[HSE06] zinc-blende gallium arsenide in #216, Cr substitutional on Ga, charge 0, spin 3/2, about C3v symmetry, nucleus: Ga with 4 As at 2.44 to 2.46 Å, 3.97 Å from the atom with the most spin, mean of 3 alike (remark: the isotropic part lacks core polarization): principal ⁶⁹Ga hyperfine value (smallest in size) = 14.7 MHz, principal ⁶⁹Ga hyperfine value (middle in size) = 15.7 MHz, principal ⁶⁹Ga hyperfine value (largest in size) = 16.0 MHz